[DFT-PBEsol] Hf2S [P63/mmc]: K_0 = 142 GPa
[DFT (r2SCAN)] ZrTiMn4 [No. 12]: K_0 = 83 GPa
[r2SCAN+rVV10] cubic cesium cadmium tribromide: K_0 = 32 GPa
[DFT (r2SCAN)] Y3GaTe2 [No. 12]: K_0 = 58 GPa
[DFT (r2SCAN)] Ti2ZnN [No. 166]: K_0 = 151 GPa
[DFT (r2SCAN)] ScGe (scandium monogermanide) [No. 63]: K_0 = 97 GPa
[DFT (r2SCAN)] AgCdInS3 [No. 8]: K_0 = 59 GPa
[DFT (r2SCAN)] Mg3Ti9O20 [Cm]: K_0 = 180 GPa
[DFT (r2SCAN)] La2Zn2O5 [No. 9]: K_0 = 119 GPa
[r2SCAN+rVV10] Cu5Sn2Te7 [No. 5]: K_0 = 57 GPa
[r2SCAN+rVV10] MgGeP2 (magnesium germanium diphosphide) [No. 122]: K_0 = 73 GPa
[DFT (r2SCAN)] SrPd2Ga3 [No. 63]: K_0 = 85 GPa